Computed values

Q: What does r2SCAN meta-GGA give for an O atom (bonded to 1 In and 2 Zn; 3.61 Å from the defect) at an O vacancy (charge +2; the missing O was bonded to 1 Ga and 3 Zn; nearest metals Zn at 1.8 Å, Ga at 2.0 Å, Zn at 2.8 Å, Zn at 2.8 Å and In at 3.5 Å) in amorphous InGaZnO4 with a low mass density of 5.24 g cm⁻³ (remark: such values missed their lab check; a learned potential made the glass; includes a lasting rearrangement of the glass)?
A: The ¹⁷O C_Q is 3.40 MHz and the electric-field-gradient (EFG) asymmetry η is 0.37.